Computed values

DFT (PBEsol) gives ScNi₆C₂TeS (Pm, No. 6) (remark: doubtful: the cell and its end members may not have kept one structure) a ΔH_mix relative to ScNi₆C₂Te₂ (Pm) and ScNi₆C₂S₂ (Pm) of 1.673 meV atom⁻¹.